Computed values

[DFT-r2SCAN] Yb2PtGe6 [Amm2]: formation energy per atom = -0.47 eV per atom